compound  method  common logarithm of the covered fraction of the less reactive surface
GeMe3(NMe2), 200 °C  B3LYP-D3(BJ) energies with OrbMol vibrations in transition-state theory and a hole-coating simulation  -9.07
H2Ge(NMe2)2 at 120 °C  B3LYP-D3(BJ) energies with OrbMol vibrations in transition-state theory and a hole-coating simulation  -7.70
BCl3, 120 °C  B3LYP-D3(BJ) energies with OrbMol vibrations in transition-state theory and a hole-coating simulation  -3.95
SiMe2Cl2, 100 °C  B3LYP-D3(BJ) energies with OrbMol vibrations in transition-state theory and a hole-coating simulation  -5.91
(dimethylamino)trimethylgermane at 320 °C  B3LYP-D3(BJ) energies with OrbMol vibrations in transition-state theory and a hole-coating simulation  -7.12